DFT results

AuGeSr2 in Amm2, no. 38, with the lattice vectors of Sr2IrGe by rev-vdW-DF2 -> density of states within about 0.2 eV of the Fermi level 0.696 states/eV per atom, mean Fermi velocity 3.488 10⁵ m/s
Al3BN2P2 in P-4m2, no. 115, under biaxial strain of +0.8% in the (001) plane by DFT-r2SCAN -> volume 13 Å³ per atom
barium trisulfide (BaS3) in Aea2, no. 41, -1.2% axial strain in the [010] direction by DFT-PBEsol -> lowest optical phonon at the zone centre (negative if imaginary) 45.74 cm⁻¹
Br5Ca2IK2 in P1, no. 1 by DFT-PBEsol (remark: doubtful) -> hole mass (harmonic mean over directions) 4.806 m_e